## YMg2Pd5 [I4/mmm], (116) surface
r²SCAN results
γ_surf: 1.43 J m-2

## ScNiCu2 [R-3m]
r²SCAN results
shear modulus G: 52 GPa
Young modulus: 138 GPa

## scheelite SrWO4 [I41/a]
HSE results
theoretical bandgap energy: 6.18 eV

## tetragonal Ag2HgSe4Si [I-42m]
HSE results
volume per atom: 26.0 Å^3/atom

## trigonal Fe5Si [P-3m1]
r2SCAN+DMFT at 600 K with a fixed double counting results
relative change in resistivity for a tenfold reduction in the assumed scattering rate: 7 %
DMFT power factor in the paramagnetic state at 600 K: 0.0 μW/(cm K²)
electronic contribution to the thermal conductivity at 600 K (DMFT): 11.0 W/(m·K)

## Rh3Pb2S2 [C2/m]
r2SCAN+rVV10 results
ΔE_f: -0.42 eV/atom

## trigonal BaMg2P2 [P-3m1]
AMSET without the carriers' screening of phonons (r2SCAN's bands fitted to HSE06's, with spin-orbit coupling) results
relative contribution of polar optical phonons to electron scattering in the pure crystal at 600 K: 96 %
AMSET n-type PF_best/PF_worst at 600 K and the optimal doping for the best axis: 11.0
n-type PF_max at 600 K (AMSET, best axis): 23.0 μW/(cm K²)
electron conductivity σ_n at 600 K (10¹⁹ electrons/cm³, AMSET): 32 S/cm
AMSET carrier mobility at an n-type doping level of 10¹⁹ cm⁻³ and T = 600 K: 20 cm2/V·s

## tetragonal CdMgP4Si2 [I-4]
r2SCANh results
remark: without LO-TO splitting
highest Γ-point phonon frequency: 488 1/cm

## LaGaTe2 [P21/m]
r²SCAN results
bulk modulus K: 47 GPa

## monoclinic Li2N5Ta3 [C2/m], (001) surface plane
r²SCAN results
γ_surf: 1.38 J m-2

## Ca4YO(BO3)3 [Cm]
DD-RSH-CAM with spin-orbit coupling results
theoretical minimum direct energy gap less the fundamental gap with the dielectric-dependent range-separated hybrid DD-RSH-CAM: 0.00 eV

## orthorhombic silicon monotelluride (SiTe) [Cmc21], temperature: 300, mass of: Si, mass: 107.2
Boltzmann equation in r2SCAN+rVV10, with Si's mass set to 107.2 results
average lattice thermal conductivity at 300 K (BTE, r2SCAN) with the atomic mass of one element changed: 8.45 W/(m·K)
lattice thermal conductivity along the most conductive direction at 300 K (BTE, r2SCAN, atomic mass of one element changed): 12.32 W/(m·K)
r2SCAN BTE phonon thermal conductivity κ_ph in the direction of poorest heat conduction at 300 K, with one element assigned a different mass: 1.32 W/(m·K)
ratio of κ_ph along the most conductive direction to that along the least conductive at 300 K with one element assigned a different mass (Boltzmann transport, r²SCAN meta-GGA): 9.33
orientationally averaged lattice thermal conductivity κ_l at 300 K with monoisotopic elements and mass substitution on one species (Peierls–Boltzmann equation, r2SCAN): 8.68 W/(m·K)
mean relative phonon linewidth at 300 K (BTE, r2SCAN, one element's mass changed): 0.78 %